* ordered Mg0.4Zn0.6Se (space group R3m): DFT (r2SCAN) ρ 4.407 g/cm^3, ⟨dNN⟩ 2.480 Å, unit cell dimension a 4.078 Å, lattice parameter c 50.20 Å, avg. NN distance at the Mg site (4 neighbors) 2.543 Å
* HfZrBi (space group I4/mmm): WC N(E) within ~0.2 eV of EF 0.803 states/eV per atom